DFT results

Ge4MoTi6W (C2/m, #12); DFT-r2SCAN; W-site bond length averaged over the 12 nearest neighbours 2.803 Å